Simulation summary

crystal; symmetry; case; theory; remark; result
Li2HPS4; P1; -1% uniaxial strain along [100]; DFT (LDA); -; calculated minimum vertical band gap 2.574 eV
C6H8N2O3; No. 15; P = 1.5 GPa; r2SCAN+rVV10; doubtful; effective mass of electrons 3.68 m_e
C7H5Br2NO2; No. 2; +3% [001] uniaxial strain; rVV10; -; "directional harmonic mean hole mass ⟨1/mh*⟩⁻¹ 3.223 m_e; strain-induced change in total energy 0.095 meV per atom; tension-positive uniaxial stress 0.067 GPa"
Au4Pd4Ge; No. 139; -; DFT (PBEsol); -; frequency of the lowest Γ-point optical mode (negative values denote imaginary frequencies) 71.06 cm-1